{"formula": "Pd2Au", "sg": "Immm", "xc": "r2SCAN", "net magnetization [T]": 0.11, "spin polarization at the Fermi level [%]": -55}